| Formula | System | Functional | Remark | Energy of reaction per attached molecule starting from the unfunctionalised substrate and the gas (negative if downhill) [eV] |
|---|---|---|---|---|
| clean alpha-Al₂O₃ (11̄02) | ordered monolayer of the thiol C18H38S (R-SH → RS* + H*, R = octadecyl, H* on a surface anion), areal density 4.11 nm⁻², 1-molecule supercell | BEEF-vdW on rev-vdW-DF2 geometries | not checked against measurements | -2.10 |